Relaxed structures from a DFT study of the etch step (*Br)2(*PH)GaBr → the surface without it + GaBr3(g) (GaBr3 leaving; once the site has reacted with 3 HBr) on bare GaP(110)

They can include metastable forms and reference structures, such as a clean host or a free molecule. Learned potentials proposed many of the starting structures, and made any amorphous part.

A slab (Br2Ga30H2P30), relaxed in r2SCAN+rVV10 with the first 24 atoms held:
64
Lattice="11.5331 0 0 0 10.8735 0 0 0 22.5" pbc="T T F"
P 1.923 1.507 6
P 5.767 1.509 6
P 9.61 1.507 6
P 1.922 6.945 6.001
P 5.767 6.945 6
P 9.611 6.945 6.001
Ga 0 0.376 6.609
Ga 3.845 0.375 6.609
Ga 7.688 0.375 6.609
Ga 0 5.812 6.609
Ga 3.845 5.813 6.609
Ga 7.689 5.813 6.609
Ga 1.923 2.694 8.055
Ga 5.767 2.695 8.055
Ga 9.611 2.694 8.055
P 0 4.058 8.123
P 3.844 4.06 8.124
P 7.689 4.06 8.124
Ga 1.922 8.131 8.055
Ga 5.767 8.131 8.055
Ga 9.611 8.131 8.055
P 0 9.496 8.125
P 3.844 9.496 8.125
P 7.689 9.496 8.125
P 1.943 1.337 10.013
P 5.745 1.337 10.012
P 9.61 1.364 10.047
Ga 0.011 5.46 10.035
Ga 3.844 5.478 10.025
Ga 7.677 5.461 10.036
P 9.611 6.813 10.027
Ga 0.005 10.869 10.048
Ga 7.683 10.868 10.048
P 1.927 6.848 10.066
P 5.761 6.849 10.066
Ga 3.844 10.763 10.151
Ga 1.935 2.768 11.86
Ga 5.753 2.768 11.86
P 3.844 4.103 11.933
P 0.037 9.424 11.936
P 7.651 9.424 11.936
Ga 9.61 2.705 11.997
P 7.698 4.079 11.962
P 11.523 4.079 11.961
Ga 9.611 8.102 12.013
Ga 2.079 8.155 12.093
Ga 5.609 8.155 12.093
P 3.844 9.689 12.217
Ga 7.834 0.215 13.466
Ga 11.387 0.215 13.466
Ga 0.029 5.841 13.492
Ga 7.658 5.841 13.493
Ga 3.844 5.602 13.74
P 1.776 1.503 13.882
P 5.912 1.502 13.881
P 9.611 1.503 14.112
P 1.947 6.917 14.118
P 5.741 6.918 14.119
P 9.61 6.945 14.073
H 1.195 2.488 14.716
H 6.493 2.488 14.716
Ga 3.844 1.362 14.981
Br 3.845 3.803 15.692
Br 3.844 0.079 16.866

A slab (Br2Ga30H2P30), relaxed in r2SCAN+rVV10 with the first 24 atoms held:
64
Lattice="11.5331 0 0 0 10.8735 0 0 0 22.5" pbc="T T F"
P 1.923 1.507 6
P 5.767 1.509 6
P 9.61 1.507 6
P 1.922 6.945 6.001
P 5.767 6.945 6
P 9.611 6.945 6.001
Ga 0 0.376 6.609
Ga 3.845 0.375 6.609
Ga 7.688 0.375 6.609
Ga 0 5.812 6.609
Ga 3.845 5.813 6.609
Ga 7.689 5.813 6.609
Ga 1.923 2.694 8.055
Ga 5.767 2.695 8.055
Ga 9.611 2.694 8.055
P 0 4.058 8.123
P 3.844 4.06 8.124
P 7.689 4.06 8.124
Ga 1.922 8.131 8.055
Ga 5.767 8.131 8.055
Ga 9.611 8.131 8.055
P 0 9.496 8.125
P 3.844 9.496 8.125
P 7.689 9.496 8.125
P 5.773 1.36 10.032
P 9.62 1.37 10.049
Ga 3.835 5.442 10.048
Ga 11.517 5.448 10.033
Ga 7.701 5.451 10.042
P 1.914 6.815 10.043
P 5.765 6.81 10.041
P 9.614 6.834 10.036
Ga 7.702 10.867 10.043
Ga 3.835 0.01 10.056
P 1.921 1.381 10.058
Ga 0.012 10.861 10.063
Ga 5.758 2.777 11.911
P 11.52 4.08 11.938
P 3.845 9.419 11.907
P 7.682 9.436 11.934
Ga 1.924 2.73 12.018
Ga 9.617 2.697 12.023
P 3.836 4.091 11.956
P 7.707 4.082 11.968
Ga 9.64 8.113 12.047
P 0.038 9.48 11.994
Ga 1.928 8.041 12.087
Ga 5.759 8.046 12.072
H 3.818 10.21 13.081
Ga 7.829 0.244 13.466
Ga 0.011 0.336 13.538
Ga 0.023 5.789 13.516
Ga 7.69 5.832 13.513
Ga 3.867 5.576 13.776
P 5.871 1.471 13.898
P 9.614 1.5 14.103
P 1.946 6.89 14.134
P 5.764 6.926 14.125
P 9.63 6.942 14.1
P 1.614 1.852 14.165
H 6.47 2.434 14.743
Ga 3.716 1.47 14.999
Br 4.043 3.931 15.724
Br 3.949 0.213 16.901

A slab (Br2Ga30H2P30), relaxed in r2SCAN+rVV10 with the first 24 atoms held:
64
Lattice="11.5331 0 0 0 10.8735 0 0 0 25" pbc="T T F"
P 1.923 1.507 6
P 5.767 1.509 6
P 9.61 1.507 6
P 1.922 6.945 6.001
P 5.767 6.945 6
P 9.611 6.945 6.001
Ga 0 0.376 6.609
Ga 3.845 0.375 6.609
Ga 7.688 0.375 6.609
Ga 0 5.812 6.609
Ga 3.845 5.813 6.609
Ga 7.689 5.813 6.609
Ga 1.923 2.694 8.055
Ga 5.767 2.695 8.055
Ga 9.611 2.694 8.055
P 0 4.058 8.123
P 3.844 4.06 8.124
P 7.689 4.06 8.124
Ga 1.922 8.131 8.055
Ga 5.767 8.131 8.055
Ga 9.611 8.131 8.055
P 0 9.496 8.125
P 3.844 9.496 8.125
P 7.689 9.496 8.125
P 1.943 1.337 10.013
P 5.745 1.337 10.012
P 9.611 1.364 10.047
Ga 0.011 5.46 10.035
Ga 3.844 5.478 10.025
Ga 7.677 5.461 10.036
P 9.611 6.813 10.027
Ga 0.005 10.869 10.047
Ga 7.683 10.868 10.047
P 1.927 6.848 10.066
P 5.761 6.849 10.066
Ga 3.844 10.763 10.151
Ga 1.935 2.768 11.86
Ga 5.753 2.768 11.86
P 3.844 4.103 11.932
P 0.037 9.424 11.936
P 7.652 9.424 11.936
Ga 9.611 2.705 11.997
P 7.698 4.079 11.962
P 11.523 4.079 11.961
Ga 9.611 8.102 12.013
Ga 2.079 8.155 12.093
Ga 5.609 8.155 12.092
P 3.844 9.689 12.217
Ga 7.835 0.215 13.466
Ga 11.387 0.215 13.466
Ga 0.03 5.842 13.492
Ga 7.659 5.842 13.492
Ga 3.845 5.602 13.74
P 1.776 1.503 13.882
P 5.913 1.502 13.881
P 9.611 1.503 14.113
P 1.947 6.917 14.118
P 5.741 6.918 14.119
P 9.611 6.945 14.073
H 1.195 2.488 14.717
H 6.494 2.488 14.716
Ga 3.844 1.361 14.98
Br 3.845 3.803 15.692
Br 3.845 0.079 16.866

A slab (Br3Ga30H3P30), relaxed in r2SCAN+rVV10 with the first 24 atoms held:
66
Lattice="11.5331 0 0 0 10.8735 0 0 0 25" pbc="T T F"
P 1.923 1.507 6
P 5.767 1.509 6
P 9.61 1.507 6
P 1.922 6.945 6.001
P 5.767 6.945 6
P 9.611 6.945 6.001
Ga 0 0.376 6.609
Ga 3.845 0.375 6.609
Ga 7.688 0.375 6.609
Ga 0 5.812 6.609
Ga 3.845 5.813 6.609
Ga 7.689 5.813 6.609
Ga 1.923 2.694 8.055
Ga 5.767 2.695 8.055
Ga 9.611 2.694 8.055
P 0 4.058 8.123
P 3.844 4.06 8.124
P 7.689 4.06 8.124
Ga 1.922 8.131 8.055
Ga 5.767 8.131 8.055
Ga 9.611 8.131 8.055
P 0 9.496 8.125
P 3.844 9.496 8.125
P 7.689 9.496 8.125
Ga 3.846 0.016 10.027
Ga 7.694 0.004 10.047
Ga 11.53 0.004 10.047
P 9.612 1.374 10.04
Ga 3.846 5.447 10.047
P 1.913 6.813 10.036
P 5.777 6.816 10.039
P 1.924 1.377 10.055
P 5.767 1.377 10.055
Ga 7.692 5.428 10.057
Ga 11.531 5.425 10.057
P 9.612 6.818 10.05
P 3.845 9.425 11.84
Ga 9.613 2.672 12.022
Ga 1.984 2.755 11.982
Ga 5.707 2.756 11.981
P -0.001 4.032 11.986
P 7.691 4.031 11.986
P 3.845 4.152 11.988
Ga 9.613 8.126 12.047
P 0.013 9.495 11.959
P 7.68 9.494 11.96
Ga 1.915 8.075 12.055
Ga 5.776 8.077 12.058
H 3.841 10.249 12.984
Ga 7.776 0.283 13.543
Ga 11.452 0.284 13.544
Ga 0.01 5.818 13.484
Ga 7.679 5.815 13.485
Ga 3.844 5.67 13.826
P 1.889 1.474 14.039
P 5.805 1.472 14.036
P 9.613 1.519 14.143
P 9.611 6.931 14.078
P 1.889 6.954 14.077
P 5.801 6.954 14.079
H 1.343 2.471 14.88
H 6.347 2.468 14.881
Ga 3.851 0.773 15.342
Br 3.844 9.344 15.534
Br 3.845 4.209 15.669
Br 3.864 1.452 17.536

A slab (Br3Ga30H3P30), relaxed in r2SCAN+rVV10 with the first 24 atoms held:
66
Lattice="11.5331 0 0 0 10.8735 0 0 0 25" pbc="T T F"
P 1.923 1.507 6
P 5.767 1.509 6
P 9.61 1.507 6
P 1.922 6.945 6.001
P 5.767 6.945 6
P 9.611 6.945 6.001
Ga 0 0.376 6.609
Ga 3.845 0.375 6.609
Ga 7.688 0.375 6.609
Ga 0 5.812 6.609
Ga 3.845 5.813 6.609
Ga 7.689 5.813 6.609
Ga 1.923 2.694 8.055
Ga 5.767 2.695 8.055
Ga 9.611 2.694 8.055
P 0 4.058 8.123
P 3.844 4.06 8.124
P 7.689 4.06 8.124
Ga 1.922 8.131 8.055
Ga 5.767 8.131 8.055
Ga 9.611 8.131 8.055
P 0 9.496 8.125
P 3.844 9.496 8.125
P 7.689 9.496 8.125
P 1.925 1.362 10.046
P 5.774 1.37 10.028
Ga 11.516 5.45 10.033
P 1.914 6.814 10.044
P 5.77 6.816 10.041
P 9.604 6.825 10.039
Ga 7.69 10.861 10.044
Ga 3.856 0.003 10.055
P 9.607 1.378 10.052
Ga 3.849 5.445 10.052
Ga 7.689 5.434 10.054
Ga 11.523 10.871 10.056
Ga 1.97 2.792 11.916
P 11.525 4.077 11.947
P 3.838 9.425 11.911
Ga 5.774 2.667 12.006
Ga 9.606 2.698 12.035
P 3.891 4.09 11.964
P 7.685 4.06 11.98
Ga 9.604 8.118 12.038
P 0.012 9.476 11.978
P 7.68 9.473 11.951
Ga 1.924 8.057 12.074
Ga 5.772 8.073 12.065
H 3.845 10.228 13.077
Ga 11.321 0.276 13.536
Ga 7.655 0.352 13.453
Ga 0.002 5.817 13.506
Ga 7.673 5.816 13.511
Ga 3.841 5.631 13.736
P 5.618 1.273 13.892
P 1.611 1.692 14.016
P 9.512 1.512 14.126
P 1.921 6.918 14.123
P 5.758 6.933 14.118
P 9.607 6.945 14.092
H 0.675 2.682 14.408
H 6.169 2.247 14.769
Br 4.006 4.095 15.825
Ga 2.659 2.046 16.135
Br 3.994 0.415 17.001
Br 0.89 2.688 17.46

A slab (Br3Ga30H3P30), relaxed in r2SCAN+rVV10 with the first 24 atoms held:
66
Lattice="11.5331 0 0 0 10.8735 0 0 0 25" pbc="T T F"
P 1.923 1.507 6
P 5.767 1.509 6
P 9.61 1.507 6
P 1.922 6.945 6.001
P 5.767 6.945 6
P 9.611 6.945 6.001
Ga 0 0.376 6.609
Ga 3.845 0.375 6.609
Ga 7.688 0.375 6.609
Ga 0 5.812 6.609
Ga 3.845 5.813 6.609
Ga 7.689 5.813 6.609
Ga 1.923 2.694 8.055
Ga 5.767 2.695 8.055
Ga 9.611 2.694 8.055
P 0 4.058 8.123
P 3.844 4.06 8.124
P 7.689 4.06 8.124
Ga 1.922 8.131 8.055
Ga 5.767 8.131 8.055
Ga 9.611 8.131 8.055
P 0 9.496 8.125
P 3.844 9.496 8.125
P 7.689 9.496 8.125
Ga 3.866 0.014 10.047
Ga 11.518 0.004 10.048
P 1.926 1.361 10.036
P 5.779 1.381 10.04
Ga 11.509 5.448 10.049
P 1.914 6.804 10.032
P 5.772 6.807 10.038
P 9.594 6.814 10.034
Ga 7.693 10.864 10.047
P 9.608 1.385 10.056
Ga 3.85 5.442 10.05
Ga 7.687 5.417 10.064
Ga 1.957 2.818 11.879
P 0.007 9.438 11.933
P 3.846 9.433 11.887
P 7.688 9.466 11.945
Ga 5.761 2.67 12.03
Ga 9.624 2.697 12.048
P 7.689 4.049 12.007
P 3.888 4.104 11.981
P 11.527 4.109 11.978
Ga 1.939 8.055 12.045
Ga 5.778 8.08 12.047
Ga 9.603 8.079 12.045
H 3.846 10.23 13.056
Ga 11.261 0.171 13.53
Ga 7.621 0.325 13.462
Ga 7.7 5.822 13.527
Ga 0.044 5.707 13.733
Ga 3.842 5.71 13.708
P 5.607 1.29 13.948
P 1.6 1.603 13.935
H 0.47 2.463 14.009
P 9.496 1.462 14.129
P 9.625 6.947 14.106
P 1.944 6.988 14.097
P 5.781 6.953 14.106
H 6.215 2.269 14.783
Br 3.94 4.158 15.836
Ga 1.984 2.774 15.947
Br 0.139 4.354 16.025
Br 2.025 1.553 17.864

A slab (Ga29H3P30), relaxed in r2SCAN+rVV10 with the first 24 atoms held:
62
Lattice="11.5331 0 0 0 10.8735 0 0 0 25" pbc="T T F"
P 1.923 1.507 6
P 5.767 1.509 6
P 9.61 1.507 6
P 1.922 6.945 6.001
P 5.767 6.945 6
P 9.611 6.945 6.001
Ga 0 0.376 6.609
Ga 3.845 0.375 6.609
Ga 7.688 0.375 6.609
Ga 0 5.812 6.609
Ga 3.845 5.813 6.609
Ga 7.689 5.813 6.609
Ga 1.923 2.694 8.055
Ga 5.767 2.695 8.055
Ga 9.611 2.694 8.055
P 0 4.058 8.123
P 3.844 4.06 8.124
P 7.689 4.06 8.124
Ga 1.922 8.131 8.055
Ga 5.767 8.131 8.055
Ga 9.611 8.131 8.055
P 0 9.496 8.125
P 3.844 9.496 8.125
P 7.689 9.496 8.125
Ga 3.845 0.019 10.043
P 1.918 1.373 10.037
P 5.772 1.373 10.036
Ga 7.693 5.438 10.046
Ga 11.528 5.437 10.045
P 1.92 6.814 10.047
P 5.769 6.817 10.049
P 9.611 6.821 10.042
Ga 7.694 10.871 10.044
Ga 11.528 10.871 10.044
P 9.611 1.384 10.051
Ga 3.845 5.429 10.06
P 3.844 9.452 11.904
Ga 1.92 2.657 12.028
Ga 5.769 2.655 12.026
Ga 9.612 2.707 12.041
P 3.846 4.03 11.975
P 0.011 4.052 11.96
P 7.679 4.051 11.961
Ga 1.902 8.119 12.04
Ga 5.787 8.122 12.042
Ga 9.61 8.138 12.027
P 7.697 9.511 11.975
P 11.526 9.509 11.974
H 3.841 10.26 13.067
Ga 7.742 0.4 13.49
Ga 11.481 0.397 13.487
Ga 3.846 5.804 13.466
Ga 7.692 5.809 13.469
Ga 11.531 5.809 13.468
P 1.976 1.327 13.978
P 5.704 1.317 13.97
P 9.612 1.542 14.124
P 1.923 6.932 14.091
P 5.769 6.932 14.091
P 9.612 6.942 14.079
H 1.379 2.361 14.76
H 6.282 2.353 14.764
